Simulation summary

A nearest-neighbor Nb(Hf)–N(i) pair in monoclinic hafnia (space group P21/c, no. 14) (charge +1, spin 1/2, about C1 symmetry, nucleus: Nb with 7 O at 1.98 to 2.29 Å and 1 N at 2.09 Å, part of the defect, 2.09 Å from the atom with the most spin) was studied in r²SCAN on HSE06 geometries (remark: not checked against measurements; this charge is never the stable one; the sign means little, as η is near 1), where its eQV_zz/h of the ⁹³Nb nucleus equals 63.9 MHz.

Ge on Zr's site next to Nb on Zr's site in monoclinic ZrO2 (space group P21/c) (charge -2, spin 1/2, about C1 symmetry, nucleus: Nb with 7 O at 2.00 to 2.28 Å, part of the defect and with the most spin) was studied in HSE06 (remark: not checked against measurements), where its eQV_zz/h of the ⁹³Nb nucleus equals -111 MHz and its quadrupolar asymmetry parameter η_Q equals 0.89.